With HSE06 on r²SCAN geometries, we obtain for an O atom (bonded to 1 In and 2 Ga; 3.19 Å from the defect) at interstitial H (charge -1; as H on metal; nearest metals Ga at 1.5 Å, In at 2.5 Å, Ga at 2.8 Å, Ga at 2.9 Å and Ga at 3.2 Å) in non-crystalline In-Ga oxide of metal composition In:Ga = 1:5 (remark: such values missed their lab check; a learned potential made the glass; usually not the lowest form at this charge) a ¹⁷O NMR quadrupolar coupling parameter C_Q of 5.38 MHz. With transition-state theory on PBEsol with r²SCAN+rVV10's prefactor, we obtain for a lone Cl ad-atom on Ag(110) (remark: the same calculation in r2SCAN+rVV10 missed its lab check on barriers; only a scale, as the barrier is under 3 kT) a per-path rate constant for hopping in the direction with the second-lowest barrier at 25 °C of 4.3e+10 s⁻¹, a per-path rate constant for hopping in the direction with the second-lowest barrier at 100 °C of 5.7e+10 s⁻¹, a per-path rate constant for hopping in the direction with the second-lowest barrier at 250 °C of 7.8e+10 s⁻¹ and a per-path rate constant for hopping in the direction with the second-lowest barrier at 400 °C of 9.2e+10 s⁻¹. Calculations on a Ga atom (bonded to 3 C, and to As of the surface) of intact adsorbed GaMe3 on bare GaAs(110) (coverage 0.74 per nm²) with r²SCAN ΔSCF on r²SCAN+rVV10 geometries (remark: its lab check passed, but had no case like this; its calibration, in a metal, may not carry over; at best metastable, as a reacted form is lower) yield a Ga 2p3/2 core ionization energy (relative to the vacuum level of the surface with no adsorbate, calibrated using one experimental peak) of 1121.02 eV. Calculations on the recoil ejection of HfS from the surface of initially bare monoclinic HfO2(-111), then modified (O replaced by S: 5.3 per nm²) (kick along the outward normal to the group HfS as a whole with ligands that it shared with its neighbours, which has 3 Hf-O, 2 Hf-S and 1 S-Hf bonds to the surface and whose Hf lies 1.44 Å below the highest atom, 1.31 nm² cell at 0 K, one trajectory after a recoil of 19.02 eV) with r²SCAN molecular dynamics (remark: may be off, as the trajectory didn't conserve energy well) yield a potential energy gain after 111.06 fs of 10.84 eV, a potential energy gain after 135.06 fs of 12.34 eV, a potential energy gain after 168.06 fs of 13.32 eV, a potential energy gain after 216.06 fs of 14.28 eV, a potential energy gain after 274.77 fs of 13.51 eV and a potential energy gain after 334.42 fs of 14.40 eV. Calculations on a Ga atom (bonded to 5 O; 2.89 Å from the defect) at interstitial H (charge +1; as a hydroxyl; nearest metals Ga at 2.5 Å, Ga at 2.5 Å, Ga at 2.8 Å, Ga at 2.9 Å and Ga at 3.2 Å) in glassy Ga<sub>2</sub>O<sub>3</sub> with LAK on r²SCAN geometries (remark: such values missed their lab check; a learned potential made the glass; includes a lasting rearrangement of the glass) yield a gallium-71 quadrupolar coupling C_Q of 17.1 MHz. With rev-vdW-DF2 + harmonic transition-state theory, we obtain for in-diffusion of F at Si/Ti-terminated C54-TiSi<sub>2</sub>(131) (axes a < b < c, the most weakly bound atom of an adsorbed layer of 5.4 F atoms/nm² (4 per cell), with the others left on the surface, from its most stable site on the surface to that up to 2.15 Å deep) (remark: not checked against measurements; the saddle leads to a state with a displaced host atom) a rate constant at 200 °C expressed as log₁₀(k/s⁻¹) of -14.0, a rate constant at 300 °C expressed as log₁₀(k/s⁻¹) of -9.4 and a rate constant at 400 °C expressed as log₁₀(k/s⁻¹) of -6.1. Calculations on Ag diffusion by exchange with a vacancy in AuAl<sub>2</sub> (purple plague) (Fm-3m) (substitutional on the Al site, paired with V_Al) with PBEsol on r²SCAN geometries (remark: not checked against measurements; activation energies built on it missed their lab check) yield a migration energy for three-dimensional diffusion of 0.94 eV and an energy of the highest solute–vacancy exchange transition state above the lowest-energy solute–vacancy pair of 0.78 eV. Calculations on the reaction Ga* + F* + Hacnac(g) → Ga(acnac)* + HF(g) (acnac = 4-iminopent-2-en-2-olate) at a top Ga atom (originally bonded to 5 F) on fivefold-coordinated site on GaF<sub>3</sub>(01-12) (in-plane supercell area: 2.01 nm2) with rev-vdW-DF2//r²SCAN+rVV10 (remark: not checked against measurements) yield a reaction energy of the ligand uptake step of -1.17 eV. With PBE0-D3(BJ)/SMD//B3LYP-D4 with 12 explicit outer waters, we obtain for the aqueous equilibrium [Cr(SO4)(H2O)5]⁺ + SO4²⁻ ⇌ [Cr(SO4)2(H2O)4]⁻ + H2O (ligand, in any protonation state: sulfate) (remark: the same calculation in ωB97M-V/SMD missed its lab check; the method's mean absolute error on like measurements is 3.3 log units; a structure keeps a stray imaginary mode) a binding constant expressed as log10 K at 25 °C of 7.0. Calculations on Au on Ga's site in wurtzite GaN (P63mc) (charge +1, spin 3/2, about C3v symmetry, nucleus: Ga with 4 N at 1.94 to 1.95 Å, 5.52 Å from the atom with the most spin, mean of 3 alike) with r²SCAN on HSE06 geometries yield a C<sub>Q</sub>(⁶⁹Ga) of 2.00 MHz and an atomic spin population (Voronoi partitioning) of -0.001 electrons. With HSE06, we obtain for a Pt<sub>Al</sub> center in alpha-aluminum oxide (R-3c) (minimum-energy configuration at every charge state) (remark: not checked against measurements) a ΔV<sub>rel</sub> (q = -1, E<sub>F</sub> = E<sub>V</sub>) of 12.5 Å³ and a trace of the relaxation volume tensor for q = -1, E<sub>F</sub> at the CBM of 4.3 Å³. Calculations on the etch step CH3F(g) → CH3 (on 1 O) + F (on 3 La), with the surface's La-O formed (CH3F breaking its C-F bond) on bare hexagonal La2O3(0001) (1.20 nm² cell) with RPBE//r²SCAN+rVV10 (remark: not checked against measurements) yield a barrier height ΔE‡ above the adsorbed pre-reaction complex of 2.08 eV, a transition-state energy relative to the separated reactants of 2.09 eV and an activation energy of the reverse reaction of 2.91 eV. With rev-vdW-DF2, we obtain for an ordered monolayer of the thiol C18H38S (R-SH → RS* + ½ H2, R = octadecyl) on bare W(110) (4.04 molecules per nm², 2 per cell) (remark: this kind of calculation missed its lab check; such tilts were far too large) an average chain tilt angle with respect to the surface normal of 44.5 degrees. With r²SCAN-D4//ωB97X-D3(BJ), we obtain for the gas-phase dissociative electron attachment e⁻ + BPhCl2 → BCl2⁻ + Ph (remark: not checked against measurements) a minimum energy thermochemically required for the reaction at 0 K of 3.64 eV. With PBEsol on HSE06 geometries, we obtain for Mg on Si's site in 3C-SiC (F-43m) (3C polytype, charge 0, spin 1, about C3v symmetry, nucleus: Si with 4 C at 1.84 to 1.89 Å, 1.84 Å from the atom with the most spin, mean of 3 alike) (remark: the isotropic part lacks core polarization) a ²⁹Si isotropic hyperfine coupling constant of 7.52 MHz and an axial component b of the ²⁹Si hyperfine tensor (A∥ = a + 2b) of 0.17 MHz. Calculations on a Cr<sub>Zr</sub> center in zircon-type ZrSiO<sub>4</sub> with DD-RSH-CAM (remark: a charge may not be stable; less sure for a partly filled d or f shell; this method missed its lab check) yield a trap level E<sub>t</sub> − E<sub>v</sub> (-/2-) of 5.07 eV and a trap depth E<sub>c</sub> − E<sub>t</sub> (-/2-) of 2.92 eV. With r²SCAN, we obtain for Au solute in TaN (tantalum nitride) (P-6m2) (chemical-potential range limited by precipitation of the pure elements or by vacancies forming spontaneously, without other compounds as competing phases) (remark: not checked against measurements) an activation energy for interstitial diffusion at equilibrium under Ta-rich conditions, referenced to the most stable site of 10.96 eV and an activation energy for interstitial diffusion at equilibrium under N-rich conditions, referenced to the most stable site of 13.62 eV. With r²SCAN, we obtain for V at the bcc Mo Σ5 (310)[001] symmetric tilt GB (solute at its minimum-energy site, area per solute 0.78 nm²) a distance from the V solute to the nearest Mo atom of 2.61 angstrom, a Bader charge of solute V of 0.73 e, a μ<sub>Hirshfeld</sub>(V solute) of 0.00 μB and a Voronoi atomic volume of segregated V of 15.3 Å³. With r²SCAN+rVV10, we obtain for the reaction AsH2C(CH3)3(g) → AsHC(CH3)3* + H* (dissociative adsorption; AsHC(CH3)3 goes to the Ge atom and H to the Sn atom) at the two atoms of one dimer (bare Ge and bare Sn) on unpassivated, adsorbate-free Ge(001) surface, 2×1 (2.56 nm² simulation cell) (remark: not checked against measurements) a precursor-state adsorption energy before reaction (negative = bound) of -1.36 eV and an E(product) − E(separated reactants) of -1.49 eV. Calculations on the etch step (*O)3Si(SH) + H2O(g) → (*O)2Si(OH)(SH) + *OH (H2O breaking the Si-O back bond) on single-silanol-terminated (101) surface of α-cristobalite SiO<sub>2</sub> with a hydroxyl density of 4.9 nm⁻² (lateral cell size: 1.63 nm²) with HSE06-D3(BJ)//r²SCAN+rVV10 with a ωB97M-V cluster correction (remark: r2SCAN+rVV10 missed its lab check on barriers) yield a barrier height ΔE‡ above the adsorbed pre-reaction complex of 2.05 eV. Calculations on an O vacancy (charge 0; 2.1 Å into the amorphous SiO2 from the SiO2/HfO2 interface nearest the channel's upper face; nearest its centre are Si at 1.3 Å, Si at 1.3 Å and O at 2.2 Å) in a stack of HfO<sub>2</sub> on SiO<sub>2</sub>/Si(001) with PBEsol on HSE06 geometries (remark: atoms' shifts narrowly missed their lab check; one small model of the interface) yield an initial-state shift in the 2p binding energy of one silicon atom caused by the defect centered 3.7 Å away of -0.06 eV, an initial-state contribution to the defect-induced O 1s binding-energy shift ΔE<sub>B</sub>, averaged over 2 atoms at a distance of 3.8 Å from the defect center of 0.00 eV and an initial-state shift in the 2p binding energy of one silicon atom caused by the defect centered 3.8 Å away of 0.04 eV. Calculations on a freestanding 0.43 nm (10-10) film of Cu<sub>2</sub>Al<sub>3</sub> (P-3m1) (4-atomic-layer slab, Al termination on both surfaces, 300 K, current ∥ [0001]) with RPBE on rescaled r²SCAN geometries (remark: not checked against measurements) yield a width-normalised ballistic conductance for a chemical potential shift of -0.2 eV of 3.94 G₀/nm, a width-normalised ballistic conductance for a chemical potential shift of -0.1 eV of 4.43 G₀/nm, a width-normalised ballistic conductance for a chemical potential shift of +0.1 eV of 4.28 G₀/nm and a width-normalised ballistic conductance for a chemical potential shift of +0.2 eV of 4.11 G₀/nm. Calculations on an Al<sub>Zr</sub> center in ordered Hf<sub>0.5</sub>Zr<sub>0.5</sub>O<sub>2</sub> (Pc) (N↑ − N↓ equivalent to 2 μB at q = +1 and 1 μB at q = 0) with DD-r²SCAN + one-dimensional multiphonon theory with HSE06 coupling (remark: the same atoms are lower as another defect; the host also self-traps holes; from an extrapolated curve; near or past the s-wave limit, so it only shows fast capture; such values missed their lab check badly, and real capture can be far faster) yield a direct nonradiative multiphonon hole capture cross section at room temperature, initial charge state 0 of 2.3e-14 cm². Calculations on a regular Si-Si bond with added H and OH near the interface of Si4O5N2 on Si(001) (in the amorphous Si<sub>4</sub>O<sub>5</sub>N<sub>2</sub>, 0.1 Å away from interface 2) with HSE06 (remark: one site in one model; its depth differs with its charge) yield a total spin moment in charge state 0 of 0.00 μB.